Calculated properties

Formula & System & Theory & Remark & Result \\
\hline
bare anatase TiO2(101) & etch step (*Cl)2(*O)(*OH)TiCl2 → the surface without it + TiCl4(g) (TiCl4 leaving; once the site has reacted with 4 HCl), 1.16 nm² cell & r2SCAN+rVV10 & the saddle covers only part of the step; the saddle may be that of another motion & Ti-O distance at the transition state, a bond that the reaction breaks, shorter of two 3.74 Å; Ti-O interatomic distance at the saddle point, longer of two bonds the reaction breaks 5.26 Å; Cl-Ti distance at the transition state, a bond that the reaction breaks, shorter of two 3.06 Å; Cl-Ti interatomic distance at the saddle point, longer of two bonds the reaction breaks 5.69 Å; lower bound on the barrier's imaginary frequency along the reaction coordinate at the transition state 17 cm-1 \\
β-Si$_3$N$_4$(0001) with a mixed termination of 6.0 NH$_2$ nm⁻² and 6.0 NH nm⁻² & etch step (*N)2(*NH)TiF + H2O(g) → (*N)2TiF(OH)···*NH2 (H2O adding across the Ti-N back bond (to *NH); Ti in place of the reacting Si atom), 1.50 nm² cell & r2SCAN+rVV10 & - & Ti-O distance at the transition state (a bond that the reaction forms) 2.15 Å; N-H distance at the transition state (a bond that the reaction forms) 1.35 Å; scissile O–H bond length in the transition structure 1.14 Å; lower limit for the imaginary reaction-coordinate frequency of the activated complex 725 cm-1 \\